| Formula | Symmetry | System | Functional | Result | experimental value |
|---|---|---|---|---|---|
| rutile TiO2 | P42/mnm | Ca substituting for Ti, 1 in 16 | DD-RSH-CAM | theoretical widest gap near the Fermi level 2.562 eV; theoretical gap between filled and empty levels 1.150 eV; net spin moment of the cell 2 μB; largest spin moment on one atom 0.617 μB | undoped TiO2 (rutile, P42/mnm): band gap = 3.0 eV (bulk) |
| CaAl2O4 | P21/m | Mo substituting for Ca, 1 in 4 | HSE06 | lattice constant a 5.552 Å; lattice constant b 3.767 Å; lattice constant c 7.097 Å; change in volume per atom 0.857 % | - |
| Pd14NbSc | P4/mmm | neutral Pd-site vacancy (site 5 of 5), 32 atoms per supercell | r2SCAN | mean outward shift of the defect site's first shell of neighbours -0.043 Å; largest shift of a host atom 0.100 Å | - |
| Al6Zn6YGd2 | Fmmm | - | MACE-MPA-0 (machine-learned potential) | shear modulus (Hill average) 50.36 GPa; Young's modulus (Hill average) 125.6 GPa; highest zone-centre vibration of the computed cell 279.6 cm⁻¹; energy of mixing from YZn2Al2 and GdZn2Al2 in the I4/mmm structure 0.226 meV/atom; Poisson's ratio (Hill average) 0.247; longitudinal speed of sound in a polycrystal 5.156 km/s | - |